crystal	symmetry	functional	result
pilsenite (Bi4Te3)	R-3m	r2SCAN+rVV10	energy above hull 0.0 meV/atom
tetragonal Sr₅Sn₂Sb	I4/mcm	r2SCAN	energy above hull 6 meV/atom; cohesive energy 3.17 eV/atom; density 4.47 g/cm³; formation energy with spin-orbit coupling -0.911 eV/atom